DFT results

Crystal; Space group; Case; Theory; Remark; Result
antifluorite potassium sulfide; -; bismuth-on-sulfur substitution (Bi_S), substitution level 1/8; PBEsol0; -; "theoretical HOMO-LUMO energy gap ΔE_HL 1.285 eV; total spin magnetic moment of the cell 1 Bohr magnetons; largest local spin magnetic moment μ_spin 0.507 Bohr magnetons"
ordered GaP₀.₅As₀.₂₅Sb₀.₂₅; R3m, rhombohedral; neutral phosphorus-on-arsenic antisite (P_As), 32-atom supercell; DFT (LDA); -; theoretical HOMO-LUMO energy gap ΔE_HL 0.000 eV
Pt₂NaSe₃; P6₃mc, hexagonal; neutral platinum-site vacancy (V_Pt) (4-fold site), 24-atom supercell; revTPSS; -; theoretical HOMO-LUMO energy gap ΔE_HL 0.144 eV
MoTiSeTe₃; P3m1, trigonal; -; rev-vdW-DF2; -; theoretical HOMO-LUMO energy gap ΔE_HL 0.000 eV
In₆P₅As; C222, orthorhombic; neutral phosphorus-site vacancy (V_P) (site 2 of 3), 24-atom supercell; DFT (PBEsol); -; theoretical HOMO-LUMO energy gap ΔE_HL 0.000 eV
ordered In₀.₅Ga₀.₂₅Al₀.₂₅N; I-4, tetragonal; mercury-on-gallium substitution (Hg_Ga), substitution level 1/4; HSE06+D4; -; "theoretical HOMO-LUMO energy gap ΔE_HL 0.000 eV; largest local spin magnetic moment μ_spin 0.196 Bohr magnetons"
PtSnS₄; P-3m1, trigonal; antimony-on-sulfur substitution (Sb_S) (next to 3 Pt), substitution level 1/16; r2SCAN+rVV10; -; theoretical HOMO-LUMO energy gap ΔE_HL 0.000 eV
Sn5SSe9; P3m1; Sb substituting for Se (site 8 of 9), 1 in 27; PBE+D3(BJ); -; theoretical HOMO-LUMO energy gap ΔE_HL 0.000 eV
In2Al3SbAs4; P1; neutral Sb-on-Al antisite (site 1 of 3), 30-atom cell; HSE06@PBE; doubtful; theoretical HOMO-LUMO energy gap ΔE_HL 0.650 eV
ordered In₀.₂₅Ga₀.₂₅Sc₀.₅N; P3m1, trigonal; neutral scandium-site vacancy (V_Sc) (site 2 of 2), 32-atom supercell; DFT (PBE); -; theoretical HOMO-LUMO energy gap ΔE_HL 0.215 eV
SnS2; -; neutral S vacancy in a sheet, 36-atom cell; PBE+D3; -; theoretical HOMO-LUMO energy gap ΔE_HL 0.654 eV
ordered Ge₀.₁Si₀.₉; R3m, rhombohedral; phosphorus-on-silicon substitution (P_Si) (site 9 of 9), P doping level: 11.1%; vdW-DF-C09; -; theoretical HOMO-LUMO energy gap ΔE_HL 0.000 eV